* amorphous InGaZnO4, O atom (bonded to 1 In, 1 Ga and 1 Zn; 3.18 Å from the defect) at interstitial H (charge -1; as H on metal; nearest metals Zn at 1.6 Å, In at 1.9 Å, Zn at 2.6 Å, Ga at 3.0 Å and In at 3.3 Å): DFT-r2SCAN (remark: not checked against measurements; a learned potential made the glass; usually not the lowest form at this charge; without the cell's charged background, about 0.2 eV higher per unit of positive charge; with the core hole its sign may differ) ΔE_B(O 1s, initial state) with respect to the pristine-film O average -0.87 eV, initial-state contribution to the O 1s binding energy shift, referenced to the same atom with no defect present 0.15 eV